{"compound": "hydroxylated monoclinic HfO2(-111), with 2.3 terminal OH and 2.3 bridging OH per nm²", "system": "surface Hf atom (bonded to 6 O and H; 1.9 Å below the adsorbate-free surface's top heavy atom; one of 2 alike) beside reacted B2H6 (rearranged), coverage 0.76 per nm²", "method": "PBEsol ΔSCF on r2SCAN+rVV10 geometries", "remark": "its lab check passed, but had no case like this; other products may be lower; less sure for a transition metal in a compound", "Hf 4f7/2 core-level shift with respect to the substrate line [eV]": 0.07}